{"compound": "Ti2CoPd(110) slab", "space_group": "#123", "system": "slab thickness = 4.0 Å", "method": "r²SCAN", "remark": "doubtful", "total magnetic moment per atom [μB/atom]": 0.25}
{"compound": "Ge2Si3C3", "space_group": "Amm2", "system": "neutral C vacancy (site 2 of 2), 32-atom cell", "method": "PBEsol", "density of states within about 0.4 eV of the Fermi energy [states/eV per atom]": 0.152}
{"compound": "Ga2Al4P5Se", "space_group": "#8", "system": "close dopant pair", "method": "PBEsol", "calculated widest gap in the density of states around EF [eV]": 1.163, "calculated gap between the highest occupied and lowest unoccupied levels [eV]": 0.000}
{"compound": "PtNi5Al6", "space_group": "#65", "system": "neutral carbon in an interstitial position, 36 atoms per supercell", "method": "MS-PBEl", "density of states within about 0.4 eV of the Fermi energy [states/eV per atom]": 0.362}
{"compound": "MgCu2SnSe4", "space_group": "#31", "system": "zinc-on-copper substitution, substitution level 1/8", "method": "PBEsol", "substitution energy [eV]": -0.22}
{"compound": "CaRu2S4O2", "space_group": "#5", "method": "LDA", "density of states within about 0.4 eV of the Fermi energy [states/eV per atom]": 0.632}
{"compound": "MgY2HfO6", "space_group": "#146", "system": "sulfur-on-oxygen substitution (site 1 of 2), substitution level 1/24", "method": "HSE06", "lattice constant a [Å]": 5.578, "lattice parameter c [Å]": 14.59, "doped-site bond distance d_avg, averaged over the 4 nearest neighbours [Å]": 2.506, "change in cell volume per atom [%]": 3.267}
{"compound": "Hf12Zn11CoN4", "space_group": "#160", "method": "PBEsol+DMFT", "largest local d moment surviving at long times in the paramagnet [Bohr magnetons]": 0.194, "largest instantaneous d-shell magnetic moment [Bohr magnetons]": 1.452}
{"compound": "ScCu2Al3", "space_group": "#191", "method": "mBEEF", "density of states within about 0.4 eV of the Fermi energy [states/eV per atom]": 0.284}
{"compound": "CdZnSi2P4", "space_group": "#82", "system": "mercury-on-cadmium substitution, substitution level 1/5", "method": "LDA", "remark": "doubtful: it includes the strain energy of another functional's geometry", "substitution energy [eV]": -0.09}
{"compound": "Ti3Rh4In", "space_group": "#12", "method": "r²SCAN", "average volume per atom [Å3/atom]": 15.4}
{"compound": "KSnH", "space_group": "Ama2", "system": "(100) surface, 11.7 Å film", "method": "r²SCAN", "ionisation energy [eV]": 2.87}